First-principles data

PBEsol on HSE06 geometries gives the Mg_Hf-Sc_Hf associate in monoclinic hafnium(IV) oxide (charge 0, spin 1/2, about C1 symmetry, nucleus: O with 2 Hf at 2.01 to 2.09 Å and 1 Sc at 2.10 Å, 2.56 Å from the atom with the most spin) an isotropic ¹⁷O hyperfine coupling a of -9.88 MHz, an axial ¹⁷O hyperfine coupling b (A∥ = a + 2b) of -13.4 MHz, a quadrupole coupling eQVzz/h of ¹⁷O of 0.96 MHz and a net spin on the atom (in its Voronoi cell) of 0.085 electrons. DD-PBE0 on HSE06 geometries gives the Mn_Zr defect in monoclinic zirconium(IV) oxide (P21/c, #14) (charge +1, spin 2, about C1 symmetry, nucleus: O with 1 Mn at 1.83 Å and 2 Zr at 2.13 to 2.20 Å, 1.83 Å from the atom with the most spin) an isotropic ¹⁷O hyperfine coupling a of -3.10 MHz, an axial ¹⁷O hyperfine coupling b (A∥ = a + 2b) of -5.46 MHz, a quadrupole coupling eQVzz/h of ¹⁷O of -3.95 MHz and a net spin on the atom (in its Voronoi cell) of 0.119 electrons.